Calculated properties

orthorhombic Fe$_{3}$Sb$_{2}$O$_{4}$Br$_{4}$ (Cmce, no. 64) | hybrid DFT (HSE06) | calculated VBM–CBM gap: 2.77 eV
monoclinic BaN$_{2}$ (C2/c, no. 15) | hybrid DFT (HSE06) | calculated VBM–CBM gap: 0.00 eV
K3AlO3 (C2/m) | hybrid DFT (HSE06) | calculated VBM–CBM gap: 4.60 eV
tetragonal ordered K$_{2}$Se$_{0.8}$S$_{0.2}$ (I4/m, no. 87) | r²SCAN+rVV10 | calculated VBM–CBM gap: 2.52 eV
tetragonal Ba$_{5}$O$_{4}$ (I4/m, no. 87) | hybrid DFT (HSE06) | calculated VBM–CBM gap: 0.00 eV
Y2NiRh3As4 (P-4m2) | DFT (r2SCAN) | calculated VBM–CBM gap: 0.00 eV
Zr6CN3 (R3) | DFT (r2SCAN) | calculated VBM–CBM gap: 0.00 eV
monoclinic CaV$_{2}$TeO$_{8}$ (C2/m, no. 12) | hybrid DFT (HSE06) | calculated VBM–CBM gap: 2.64 eV